Relaxed structures from a DFT study of randomly placed Sb atoms on Al sites in RuAl (Pm-3m); 25.0 per 100 lattice sites, or 50% of the Al sites

They can include metastable forms, forms that only their symmetry keeps from distorting, and reference structures, such as a clean host or a free molecule. Many lattices were held, and may come from another functional. Learned potentials proposed many of the starting structures, and made any amorphous part.

A periodic cell (53 Al, 106 Ru and 53 Sb atoms), relaxed in PBEsol with the lattice free:
212
Lattice="0.0059 -12.4093 6.2015 3.0991 -6.2035 -12.3974 15.4747 3.0936 3.0982" pbc="T T T"
Sb 4.673 -7.851 -10.834
Ru 3.095 -9.309 -9.276
Ru 6.162 -9.323 -9.281
Ru 3.111 -6.221 -9.261
Ru 6.165 -6.232 -9.274
Ru 9.256 -6.22 -9.263
Ru 12.356 -6.197 -9.288
Al 4.54 -13.904 -7.761
Al 4.55 -10.864 -7.815
Sb 7.702 -10.794 -7.778
Al 7.614 -7.759 -7.805
Sb 13.899 -4.637 -7.753
Al 10.823 -10.929 -7.673
Al 4.615 -7.777 -7.677
Sb 10.779 -7.792 -7.671
Sb 14.05 -7.776 -7.743
Al 4.641 -4.653 -7.676
Sb 7.688 -4.654 -7.663
Al 10.796 -4.652 -7.73
Sb 17.069 -4.713 -7.736
Ru 3.1 -15.469 -6.237
Ru 6.165 -15.468 -6.204
Ru 3.084 -12.413 -6.2
Ru 6.174 -12.409 -6.199
Ru 9.295 -12.408 -6.191
Ru 12.378 -12.393 -6.181
Ru 3.094 -9.295 -6.221
Ru 6.17 -9.284 -6.215
Ru 9.297 -9.324 -6.175
Ru 12.365 -9.332 -6.172
Ru 15.541 -9.313 -6.184
Ru 18.553 -9.294 -6.175
Ru 3.106 -6.202 -6.205
Ru 6.16 -6.215 -6.215
Ru 9.277 -6.214 -6.207
Ru 12.361 -6.218 -6.198
Ru 15.532 -6.21 -6.177
Ru 3.114 -3.103 -6.198
Ru 6.183 -3.108 -6.192
Ru 9.269 -3.117 -6.185
Ru 12.372 -3.098 -6.186
Ru 15.502 -3.09 -6.179
Al 10.782 -13.857 -4.702
Al 10.893 -10.862 -4.693
Sb 4.557 -10.786 -4.741
Al 4.564 -7.683 -4.675
Sb 7.707 -7.7 -4.726
Al 4.69 -4.663 -4.746
Sb 4.618 -17.065 -4.628
Sb 7.696 -17.074 -4.626
Sb 10.829 -16.985 -4.595
Al 7.779 -13.963 -4.577
Sb 4.611 -13.94 -4.648
Sb 13.975 -13.856 -4.64
Sb 7.775 -10.917 -4.633
Al 13.971 -10.833 -4.578
Al 17.054 -10.829 -4.649
Al 10.839 -7.849 -4.557
Sb 13.977 -7.83 -4.63
Al 17.113 -7.765 -4.624
Sb 1.575 -4.727 -4.587
Sb 10.782 -4.726 -4.644
Al 17.133 -4.717 -4.574
Al 7.634 -4.601 -4.595
Sb 14.018 -4.613 -4.628
Sb 10.844 -1.518 -4.59
Al 13.966 -1.477 -4.577
Sb 17.06 -1.544 -4.639
Ru 3.113 -15.47 -3.063
Ru 6.187 -15.49 -3.071
Ru 9.257 -15.504 -3.087
Ru 12.375 -15.476 -3.104
Ru 15.532 -15.499 -3.13
Ru 6.195 -12.459 -3.073
Ru 3.092 -12.431 -3.088
Ru 9.297 -12.433 -3.093
Ru 12.377 -12.38 -3.114
Ru 15.513 -12.353 -3.122
Ru 3.086 -9.286 -3.114
Ru 6.158 -9.279 -3.104
Ru 9.315 -9.311 -3.089
Ru 12.395 -9.326 -3.106
Ru 15.516 -9.318 -3.105
Ru 3.12 -6.229 -3.113
Ru 6.173 -6.212 -3.125
Ru 9.29 -6.222 -3.108
Ru 12.379 -6.227 -3.099
Ru 15.518 -6.209 -3.098
Ru 3.099 -3.143 -3.096
Ru 6.171 -3.131 -3.108
Ru 9.302 -3.137 -3.123
Ru 12.403 -3.102 -3.1
Ru 15.499 -3.089 -3.095
Al 7.78 -4.682 -1.653
Sb 10.769 -13.994 -1.579
Sb 17.052 -13.855 -1.622
Sb 1.485 -10.905 -1.612
Sb 4.621 -10.879 -1.57
Al 14.038 -10.853 -1.577
Al 16.987 -10.777 -1.557
Al 4.621 -7.763 -1.564
Al 17.037 -7.777 -1.63
Sb 1.541 -7.674 -1.604
Sb 7.728 -7.708 -1.568
Al 10.86 -7.696 -1.626
Sb 4.623 -4.734 -1.574
Al 10.809 -4.664 -1.58
Al 17.11 -4.729 -1.639
Al 1.454 -1.598 -1.553
Sb 4.559 -1.592 -1.556
Sb 7.776 -1.645 -1.648
Al 10.936 -1.646 -1.571
Al 13.922 -1.548 -1.574
Al 4.645 -14.033 -1.463
Al 7.651 -13.98 -1.514
Sb 13.951 -13.842 -1.473
Sb 7.738 -10.937 -1.474
Sb 10.91 -10.809 -1.542
Sb 13.981 -7.844 -1.502
Al 1.485 -4.595 -1.464
Sb 13.974 -4.619 -1.508
Ru 3.109 -12.447 -0.001
Ru 6.184 -12.448 0.025
Ru 9.291 -12.437 0.037
Ru 12.397 -12.387 0.044
Ru 15.501 -12.374 0.027
Ru 15.487 -9.353 0.004
Ru 3.102 -9.263 0.004
Ru 6.174 -9.294 0.013
Ru 9.295 -9.325 0.024
Ru 12.43 -9.347 0.008
Ru 3.083 -6.192 0.009
Ru 6.171 -6.212 0.002
Ru 9.308 -6.204 -0.038
Ru 12.418 -6.223 -0.036
Ru 15.487 -6.207 -0.012
Ru 3.083 -3.144 0.001
Ru 6.162 -3.136 -0.004
Ru 9.3 -3.137 -0.046
Ru 12.418 -3.107 -0.028
Ru 15.47 -3.091 0.003
Ru 3.041 -0.045 -0.011
Ru 6.151 -0.024 0.005
Ru 9.286 -0.032 -0.033
Ru 12.443 -0.031 -0.022
Ru 15.48 -0.028 0.002
Al 4.704 -14.066 1.501
Sb 1.61 -13.993 1.546
Al 7.671 -14.016 1.468
Al 7.796 -10.957 1.542
Sb 4.671 -10.869 1.547
Al 10.869 -10.866 1.55
Al 13.963 -10.856 1.489
Al 17.035 -10.867 1.515
Sb 10.931 -7.816 1.47
Al 4.594 -7.65 1.49
Sb 7.675 -4.675 1.538
Sb 10.933 -4.676 1.495
Sb 7.661 -1.564 1.544
Sb 10.922 -1.579 1.478
Al 14.029 -1.581 1.536
Al 14.038 1.515 1.548
Sb 10.941 1.559 1.512
Sb 1.455 -10.836 1.607
Sb 7.69 -7.807 1.606
Al 13.966 -7.761 1.597
Sb 1.499 -7.658 1.607
Al 1.502 -4.662 1.57
Al 4.516 -4.653 1.561
Al 13.977 -4.651 1.602
Al 4.589 -1.658 1.628
Ru 3.072 -12.439 3.114
Ru 6.194 -12.45 3.069
Ru 9.271 -12.431 3.076
Ru 12.433 -12.42 3.091
Ru 15.492 -12.411 3.091
Ru 3.07 -9.26 3.102
Ru 6.166 -9.286 3.104
Ru 9.287 -9.325 3.082
Ru 12.432 -9.315 3.082
Ru 15.463 -9.322 3.086
Ru 3.082 -6.179 3.114
Ru 6.18 -6.198 3.115
Ru 9.275 -6.211 3.122
Ru 12.442 -6.207 3.088
Ru 15.456 -6.194 3.087
Ru 6.169 -3.108 3.116
Ru 9.269 -3.131 3.116
Ru 12.451 -3.115 3.088
Ru 15.472 -3.102 3.093
Ru 12.438 -0.022 3.068
Ru 15.467 -0.03 3.097
Sb 10.866 -10.943 4.567
Sb 13.98 -10.86 4.649
Sb 7.706 -10.803 4.593
Sb 10.89 -7.758 4.641
Sb 4.526 -10.855 4.653
Al 1.452 -10.825 4.654
Sb 4.613 -7.72 4.651
Al 7.743 -7.659 4.725
Al 13.96 -7.675 4.66
Sb 10.884 -4.656 4.734
Al 13.973 -4.636 4.668
Al 14.057 -1.63 4.675
Ru 6.192 -9.251 6.215
Ru 9.264 -9.26 6.201
Ru 12.457 -9.286 6.205
Ru 15.473 -9.322 6.229
Ru 12.437 -6.187 6.209
Ru 15.46 -6.177 6.214
Al 14.018 -7.732 7.682
Ru 15.475 -9.324 9.263

A periodic cell (53 Al, 106 Ru and 53 Sb atoms), relaxed in PBEsol with the lattice free:
212
Lattice="-3.0923 6.2061 -12.4072 3.0779 -12.3936 -6.1908 -15.4742 -3.1175 -0.0041" pbc="T T T"
Sb -7.687 -7.736 -17.153
Sb -13.985 -7.758 -17.064
Al -4.688 -7.836 -17.099
Sb -10.823 -7.732 -17.087
Sb -4.708 -4.706 -17.091
Al -1.603 -4.654 -17.061
Ru -12.363 -9.309 -15.473
Ru -9.305 -9.313 -15.494
Ru -15.488 -6.197 -15.495
Ru -12.385 -6.192 -15.473
Ru -9.288 -6.201 -15.505
Ru -6.2 -6.213 -15.517
Ru -3.152 -6.199 -15.517
Ru -0.047 -6.18 -15.502
Ru -15.455 -3.071 -15.509
Ru -12.361 -3.082 -15.505
Ru -9.267 -3.076 -15.516
Ru -6.213 -3.112 -15.519
Ru -3.127 -3.125 -15.514
Sb -1.648 -7.835 -13.954
Al -4.688 -7.686 -13.956
Al -4.691 -4.715 -13.958
Sb -7.697 -4.647 -13.966
Al -17.073 -1.555 -13.964
Sb -13.896 -1.552 -13.957
Al -10.814 -1.537 -14.048
Sb -7.805 -1.461 -13.963
Al -4.709 1.539 -13.965
Al -7.716 1.635 -13.985
Sb -13.891 -10.866 -13.866
Al -10.824 -10.789 -13.916
Al -10.81 -7.803 -13.935
Sb -7.741 -7.765 -13.889
Sb -13.872 -7.688 -13.863
Sb -1.624 -4.65 -13.926
Al -13.928 -4.618 -13.873
Sb -10.873 -4.631 -13.89
Sb -4.67 -1.512 -13.95
Sb -1.501 -1.443 -13.935
Ru -12.374 -9.298 -12.363
Ru -9.293 -9.314 -12.37
Ru -6.2 -9.297 -12.364
Ru -3.142 -9.301 -12.364
Ru -0.009 -9.314 -12.364
Ru -15.479 -6.195 -12.367
Ru -12.384 -6.171 -12.367
Ru -9.285 -6.19 -12.394
Ru -6.206 -6.221 -12.388
Ru -3.141 -6.204 -12.402
Ru -0.002 -6.162 -12.353
Ru -15.458 -3.086 -12.387
Ru -12.386 -3.096 -12.388
Ru -9.275 -3.102 -12.392
Ru -6.219 -3.104 -12.396
Ru -3.116 -3.113 -12.384
Ru -15.448 -0.053 -12.397
Ru -12.371 -0.018 -12.422
Ru -9.288 0.021 -12.399
Ru -6.231 0.045 -12.404
Ru -3.102 0.056 -12.393
Ru -3.109 3.045 -12.405
Ru -15.439 3.079 -12.436
Ru -12.382 3.091 -12.431
Ru -9.275 3.091 -12.433
Ru -6.233 3.066 -12.412
Sb -10.815 -7.696 -10.891
Al -13.861 -4.651 -10.911
Al -7.805 -4.676 -10.864
Sb -4.679 -4.701 -10.884
Al -17.012 -1.575 -10.927
Sb -10.828 -1.545 -10.922
Al -7.757 -1.532 -10.86
Sb -17.028 1.444 -10.859
Sb -13.848 1.478 -10.888
Al -10.738 1.58 -10.871
Al -7.772 1.553 -10.941
Al -4.695 1.567 -10.876
Sb -4.742 4.623 -10.887
Sb -10.802 -10.905 -10.81
Al -13.943 -10.838 -10.835
Al -4.736 -7.774 -10.809
Al -13.983 -7.735 -10.818
Sb -1.589 -7.692 -10.837
Al -10.826 -4.64 -10.776
Al -1.514 -4.627 -10.77
Al -13.966 -1.646 -10.838
Sb -4.725 -1.467 -10.849
Sb -1.508 -1.522 -10.794
Sb -4.732 -10.869 -10.73
Al -7.715 -10.831 -10.744
Al -7.675 -7.765 -10.749
Ru -12.381 -12.423 -9.323
Ru -9.246 -12.397 -9.3
Ru -6.211 -12.414 -9.271
Ru -12.373 -9.293 -9.328
Ru -9.273 -9.287 -9.305
Ru -6.201 -9.283 -9.277
Ru -3.123 -9.292 -9.288
Ru -0.011 -9.301 -9.317
Ru -12.378 -6.195 -9.323
Ru -9.291 -6.209 -9.331
Ru -6.202 -6.211 -9.307
Ru -3.115 -6.176 -9.304
Ru -0.018 -6.162 -9.307
Ru -15.476 -3.094 -9.313
Ru -12.374 -3.114 -9.33
Ru -9.29 -3.118 -9.333
Ru -6.23 -3.106 -9.338
Ru -3.087 -3.101 -9.301
Ru -0.009 -3.092 -9.301
Ru -15.454 -0.028 -9.301
Ru -12.376 -0.013 -9.318
Ru -9.278 0.008 -9.34
Ru -6.22 0.043 -9.32
Ru -3.113 0.03 -9.318
Ru -3.123 3.046 -9.322
Ru -9.282 3.105 -9.331
Ru -6.229 3.088 -9.345
Sb -10.752 -13.911 -7.839
Al -1.692 -10.915 -7.766
Sb 1.458 -10.877 -7.765
Sb -13.877 -10.847 -7.825
Al -10.711 -10.824 -7.769
Al -7.694 -10.83 -7.829
Al -4.728 -7.804 -7.765
Sb -7.803 -4.736 -7.799
Sb -13.918 -4.647 -7.812
Al -4.689 1.541 -7.816
Sb -7.72 1.615 -7.789
Al -4.686 -10.856 -7.701
Al -7.659 -7.815 -7.735
Sb -13.971 -7.739 -7.742
Sb -10.75 -7.741 -7.716
Sb -1.637 -7.734 -7.736
Al -10.829 -4.682 -7.737
Sb -4.637 -4.704 -7.683
Al -1.578 -4.583 -7.738
Sb -10.813 -1.642 -7.687
Sb -7.735 -1.557 -7.728
Al -1.542 -1.639 -7.737
Sb -13.905 -1.503 -7.72
Sb -4.589 -1.497 -7.678
Sb -10.865 1.519 -7.73
Sb -1.595 1.485 -7.75
Ru -12.387 -12.413 -6.219
Ru -9.274 -12.386 -6.229
Ru -6.195 -12.407 -6.239
Ru -3.121 -12.406 -6.236
Ru -0.064 -12.412 -6.217
Ru -12.36 -9.282 -6.197
Ru -9.255 -9.286 -6.21
Ru -6.172 -9.274 -6.23
Ru -3.129 -9.299 -6.215
Ru -0.032 -9.328 -6.198
Ru -12.352 -6.223 -6.188
Ru -9.281 -6.209 -6.177
Ru -6.204 -6.209 -6.195
Ru -3.124 -6.174 -6.183
Ru -0.04 -6.145 -6.183
Ru -15.482 -3.109 -6.182
Ru -12.349 -3.129 -6.165
Ru -9.285 -3.125 -6.162
Ru -6.186 -3.09 -6.159
Ru -3.11 -3.113 -6.19
Ru -0.025 -3.109 -6.183
Ru -15.458 -0.016 -6.162
Ru -12.357 -0.021 -6.157
Ru -9.291 -0.021 -6.152
Ru -6.196 0.008 -6.176
Ru -3.091 0.018 -6.186
Al -4.658 -10.79 -4.764
Sb -10.8 -10.772 -4.652
Sb -7.637 -10.766 -4.739
Al -10.783 -7.683 -4.653
Al -7.728 -7.742 -4.669
Al -4.734 -7.742 -4.735
Sb 1.512 -7.715 -4.657
Sb -1.623 -1.57 -4.689
Al -13.909 -7.755 -4.593
Sb -1.669 -7.68 -4.642
Sb -13.865 -4.698 -4.649
Al -10.793 -4.676 -4.631
Sb -7.724 -4.657 -4.634
Al -4.624 -4.66 -4.581
Al -1.593 -4.636 -4.644
Al -13.862 -1.592 -4.646
Al -10.791 -1.554 -4.557
Sb -4.622 1.484 -4.628
Al -1.469 1.608 -4.64
Al -7.755 -1.563 -4.54
Al -4.74 -1.646 -4.546
Ru -12.345 -6.252 -3.108
Ru -9.275 -6.223 -3.104
Ru -6.199 -6.199 -3.121
Ru -3.139 -6.166 -3.095
Ru -0.017 -6.146 -3.099
Ru -0.01 -3.152 -3.108
Ru -15.473 -3.108 -3.138
Ru -12.334 -3.119 -3.117
Ru -9.278 -3.121 -3.1
Ru -6.197 -3.117 -3.089
Ru -3.131 -3.131 -3.126
Ru -6.192 -0.018 -3.101
Ru -3.118 -0.027 -3.105
Al -10.796 -4.611 -1.666
Al -7.73 -1.51 -1.651
Sb -13.867 -4.754 -1.572
Sb -1.65 -1.678 -1.573
Al -10.723 -1.556 -1.63
Al -4.735 -1.581 -1.557
Sb -7.724 -4.649 -1.518
Ru -0.034 -0.006 -0.001

A periodic cell (53 Al, 106 Ru and 53 Sb atoms), relaxed in PBEsol with the lattice free:
212
Lattice="-0.0092 -6.1907 12.411 -9.299 9.2812 6.2101 -12.3906 -9.2821 -3.0916" pbc="T T T"
Sb -14 -7.791 -1.619
Sb -10.859 -7.748 -1.527
Ru -12.393 -9.317 0.011
Ru -15.511 -6.177 0.005
Ru -9.33 -6.162 0.025
Ru -12.382 -6.143 0.015
Ru -9.299 -3.095 0.002
Ru -6.196 -3.088 0.022
Al -10.896 -4.64 1.486
Sb -10.78 -1.589 1.51
Al -7.725 -1.556 1.489
Al -1.472 -1.572 1.506
Sb -13.932 -1.532 1.484
Sb -10.857 -7.769 1.64
Sb -13.945 -7.693 1.558
Sb -17.063 -4.637 1.637
Al -13.896 -4.613 1.568
Sb -7.739 -4.601 1.625
Sb -4.621 -1.569 1.602
Al -4.634 -4.647 1.68
Ru -12.381 -9.32 3.137
Ru -9.334 -9.303 3.131
Ru -15.525 -6.186 3.15
Ru -12.393 -6.158 3.116
Ru -9.293 -6.188 3.129
Ru -6.19 -6.187 3.135
Ru -18.606 -3.083 3.143
Ru -15.519 -3.088 3.132
Ru -12.386 -3.104 3.099
Ru -9.274 -3.089 3.123
Ru -6.175 -3.106 3.123
Ru -3.103 -3.092 3.128
Ru -18.613 -0.018 3.125
Ru -15.487 0.02 3.079
Ru -12.394 0.042 3.122
Ru -9.285 0.003 3.125
Ru -6.18 -0.042 3.103
Ru -3.106 -0.027 3.096
Ru -9.305 3.103 3.104
Ru -6.21 3.086 3.118
Al -13.875 -10.96 4.644
Sb -10.787 -4.681 4.624
Sb -17.004 1.47 4.62
Al -13.87 1.549 4.629
Sb -10.777 4.662 4.632
Al -10.925 -10.889 4.655
Sb -13.938 -7.829 4.681
Al -10.791 -7.825 4.733
Al -7.76 -7.68 4.673
Al -7.66 -4.704 4.663
Al -17.088 -4.645 4.723
Sb -14.016 -4.647 4.699
Al -4.608 -4.637 4.672
Al -4.611 -1.656 4.683
Al -20.154 -1.566 4.749
Al -17.145 -1.641 4.747
Sb -7.673 -1.6 4.694
Sb -1.524 -1.641 4.681
Sb -14.023 -1.48 4.669
Sb -4.672 1.461 4.676
Al -7.74 4.653 4.68
Sb -10.849 -1.463 4.752
Al -10.896 1.564 4.775
Sb -7.824 1.604 4.765
Sb -13.932 4.583 4.75
Ru -12.376 -12.409 6.172
Ru -15.516 -9.279 6.214
Ru -12.366 -9.298 6.201
Ru -9.317 -9.298 6.194
Ru -15.525 -6.196 6.232
Ru -12.383 -6.203 6.223
Ru -9.312 -6.196 6.2
Ru -6.203 -6.179 6.165
Ru -18.605 -3.1 6.233
Ru -15.537 -3.104 6.237
Ru -9.298 -3.073 6.234
Ru -6.157 -3.111 6.186
Ru -3.092 -3.122 6.205
Ru -18.609 -0.041 6.231
Ru -15.515 -0.012 6.241
Ru -6.215 -0.001 6.241
Ru -3.11 -0.035 6.213
Ru -15.484 3.071 6.231
Ru -12.366 3.084 6.238
Ru -6.208 3.094 6.249
Ru -12.379 6.199 6.226
Ru -9.301 6.194 6.226
Ru -9.309 9.268 6.204
Ru -12.395 -3.1 6.25
Ru -12.396 0.037 6.255
Ru -9.295 0.028 6.267
Ru -9.315 3.113 6.254
Sb -13.884 -10.901 7.671
Al -10.857 -10.772 7.728
Al -10.869 -7.81 7.744
Sb -4.629 -7.645 7.659
Sb -7.677 -4.578 7.684
Al -4.547 -4.646 7.729
Al -1.513 -4.586 7.707
Al -17.148 -1.58 7.73
Sb -4.645 -1.564 7.714
Al -17.154 -7.728 7.77
Sb -13.96 -7.701 7.827
Sb -7.828 -7.736 7.757
Sb -17.108 -4.665 7.787
Al -13.976 -4.676 7.782
Sb -10.88 -4.661 7.828
Al -20.087 -1.662 7.805
Sb -13.951 -1.598 7.792
Al -10.769 -1.444 7.813
Sb -17.059 1.481 7.848
Al -10.743 1.524 7.83
Sb -13.871 1.615 7.812
Sb -7.711 4.633 7.812
Al -7.805 -1.451 7.86
Al -7.753 1.511 7.883
Al -4.741 1.616 7.857
Sb -10.886 4.635 7.874
Ru -12.379 -12.374 9.308
Ru -9.327 -12.384 9.304
Ru -12.376 -9.273 9.314
Ru -9.342 -9.278 9.312
Ru -6.218 -9.274 9.315
Ru -15.521 -9.244 9.33
Ru -18.606 -6.193 9.301
Ru -15.519 -6.189 9.322
Ru -12.386 -6.209 9.338
Ru -9.327 -6.219 9.333
Ru -6.2 -6.185 9.298
Ru -3.088 -6.18 9.287
Ru -21.667 -3.111 9.318
Ru -18.612 -3.123 9.317
Ru -15.517 -3.121 9.311
Ru -12.373 -3.108 9.334
Ru -9.293 -3.08 9.309
Ru -6.191 -3.101 9.295
Ru -3.102 -3.124 9.284
Ru -15.507 0.008 9.344
Ru -12.366 0.03 9.331
Ru -9.288 0.043 9.336
Ru -6.201 0.017 9.3
Ru -9.281 3.107 9.319
Ru -6.215 3.087 9.325
Ru -9.286 6.197 9.308
Ru -12.386 3.108 9.362
Al -1.591 -4.707 10.75
Al -10.857 -10.759 10.839
Al -17.078 -7.654 10.776
Al -10.87 -7.744 10.796
Sb -4.637 -7.686 10.83
Al -20.162 -4.67 10.758
Sb -13.965 -4.702 10.85
Sb -7.748 -4.638 10.833
Al -4.577 -4.634 10.817
Sb -17.135 -1.583 10.796
Sb -10.764 -1.511 10.848
Sb -4.71 -1.528 10.837
Al -7.734 -1.428 10.774
Al -10.806 1.651 10.804
Sb -13.897 -10.765 10.885
Sb -7.822 -10.784 10.861
Al -13.954 -7.735 10.854
Al -7.832 -7.737 10.918
Al -17.171 -4.726 10.893
Al -10.833 -4.716 10.866
Sb -13.94 -1.474 10.875
Al -13.914 1.646 10.862
Al -7.761 1.588 10.863
Al -7.825 4.622 10.92
Al -10.791 4.582 10.953
Ru -15.508 -9.268 12.419
Ru -12.374 -9.271 12.408
Ru -18.623 -6.197 12.404
Ru -15.515 -6.187 12.39
Ru -12.383 -6.187 12.402
Ru -9.303 -6.204 12.397
Ru -6.196 -6.214 12.392
Ru -3.118 -6.204 12.388
Ru -18.614 -3.125 12.379
Ru -15.506 -3.139 12.41
Ru -12.377 -3.108 12.402
Ru -9.308 -3.096 12.395
Ru -6.204 -3.114 12.39
Ru -3.121 -3.121 12.379
Ru -15.516 0.029 12.391
Ru -12.358 0.023 12.405
Ru -9.295 0.032 12.396
Ru -6.225 0.023 12.404
Ru -12.373 3.114 12.391
Ru -9.285 3.097 12.399
Al -17.03 -4.656 13.862
Al -4.654 -4.656 13.868
Sb -20.161 -4.606 13.887
Sb -17.128 -1.621 13.937
Al -10.844 -1.514 13.931
Sb -7.818 -1.472 13.924
Sb -4.679 -1.522 13.949
Sb -10.769 1.611 13.925
Al -7.695 1.661 13.866
Sb -17.078 -7.667 13.953
Al -14.02 -4.662 13.998
Sb -7.692 -4.707 13.968
Sb -10.892 -4.598 13.967
Sb -13.892 -1.599 13.977
Ru -15.497 -3.138 15.512
Ru -12.39 -3.114 15.541
Ru -12.364 0.013 15.503
Ru -9.323 0.006 15.499
Ru -6.234 0.013 15.512
Ru -9.306 3.096 15.508
Sb -7.835 1.503 17.055
Al -10.863 1.63 17.113
